Simulation summary

| compound | space group | system | theory | remark | result |
|---|---|---|---|---|---|
| Nb$_2$RuSi$_2$(100) slab | P4/mbm, #127 | 9.1 Å thin film | r2SCAN+rVV10 | - | surface energy 2.98 J/m² |
| In$_2$AlPAs$_2$ | P3m1, #156 | neutral In on the As site (site 2 of 4), pure-element reservoirs, 48-atom supercell | PET-OMat-S (machine-learned potential) | - | formation energy E$_f$ 2.57 eV |
| Be$_{17}$Ta$_2$ | R$\bar{3}$m, #166 | neutral Be on the Ta site, 38 atoms per supercell | BEEF-vdW | - | mean density of states in a window of roughly ±0.4 eV centred on E$_F$ 0.156 states/eV per atom |
| Pt$_5$S$_5$Se$_4$Te | P3m1, #156 | neutral Pt on the Se site (site 3 of 4), pure-element reservoirs, 45-atom supercell | r2SCAN+D3(BJ) | - | formation energy E$_f$ 0.99 eV |
| InAlSe$_2$(11$\bar{2}$0) slab | R3m, #160 | 7.4 Å thin film | DFT (PBEsol) | - | IP 5.33 eV |
| YAgS2 | C2 | (100) surface, 6.6 Å film | HISS | - | CBM depth below vacuum 3.22 eV |
| RbAuCdS$_2$ | Pcca, #54 | neutral Au on the Cd site, pure-element reservoirs, 40-atom supercell | DFT (r2SCAN) | - | formation energy E$_f$ 2.14 eV |
| Hf$_6$Ta$_4$Ga$_5$Ge | Amm2, #38 | pair in the far arrangement | PET-OMat-S (machine-learned potential) | - | E(pair) − E(isolated defects) 0.004 eV |
| MgCd$_5$Te$_6$ | P2, #3 | neutral Mg on the Cd site (site 1 of 3), 24 atoms per supercell | hybrid DFT (HSE06) | - | calculated widest band gap in the vicinity of the Fermi level 1.908 eV; calculated highest occupied to lowest unoccupied eigenvalue gap 1.908 eV |
| Pt$_3$Ti$_2$NiAl$_9$ | R3, #146 | - | DFT (LDA) | - | E$_f$ -0.53 eV/atom |
| Ca$_5$Ir$_3$O$_{12}$ | P$\bar{6}$2m, #189 | P replacing O (5-fold site), 1 out of 24 | DFT (r2SCAN) | doubtful: the average over energy may be far from the value at the Fermi level itself, and can even change the other way | mean density of states in a window of roughly ±0.4 eV centred on E$_F$ 0.492 states/eV per atom |
| hcp Al | P63/mmc | - | BLYP | - | mean density of states in a window of roughly ±0.2 eV centred on E$_F$ 0.407 states/eV per atom; average v$_F$ 15.04 10⁵ m/s |